aluminum nitride (AlN), defect pair of boron incorporated on the aluminum sublattice and boron incorporated on the aluminum sublattice, q = +1, point group C1 by r²SCAN → average B–N bond length (3 bonds) for the defect B atom closer to its nearest N 1.528 angstrom, mean bond length d_B–N over 3 bonds of the defect B whose shortest bond to N is the longer of the two 1.637 angstrom, total spin magnetic moment 1 Bohr magnetons